Q: What does HSE06 on r²SCAN geometries give for an O atom (bonded to 2 In, 1 Ga and 1 Zn; 3.22 Å from the defect) at interstitial H (charge -1; as H on metal; nearest metals Zn at 1.7 Å, In at 2.1 Å, Zn at 2.9 Å, Ga at 3.0 Å and In at 3.2 Å) in amorphous form of InGaZnO₄ (remark: such values missed their lab check; a learned potential made the glass; usually not the lowest form at this charge; includes a lasting rearrangement of the glass)?
A: The NQCC C_Q for ¹⁷O is -2.25 MHz.

Task: estimate the LAK on r²SCAN geometries result for an O atom (bonded to 1 In, 2 Ga and 1 Zn; 3.07 Å from the defect) at interstitial H (charge -1; as a hydroxyl; nearest metals Ga at 2.4 Å, In at 2.6 Å, Zn at 2.7 Å, In at 2.7 Å and In at 2.9 Å) in a-In–Ga–Zn–O with cation ratio In:Ga:Zn = 3:1:2 (remark: such values missed their lab check; a learned potential made the glass; metals trap two of the electrons, and in HSE06 such forms are almost never as stable as charge +1; includes a lasting rearrangement of the glass).
Answer: NQCC C_Q for ¹⁷O 2.20 MHz